First-principles data

Within LAK on r²SCAN geometries, an In atom (bonded to 5 O; 3.49 Å from the defect) at interstitial H (charge -1; as a hydroxyl; nearest metals Zn at 2.6 Å, Zn at 2.7 Å, In at 2.7 Å, Ga at 3.1 Å and Ga at 3.3 Å) in amorphous form of InGaZnO<sub>4</sub> (remark: such values missed their lab check, which had only other elements; a learned potential made the glass; metals trap two of the electrons, and in HSE06 such forms are almost never as stable as charge +1; includes a lasting rearrangement of the glass) is found to have a QCC C_Q for In-115 of -228 MHz.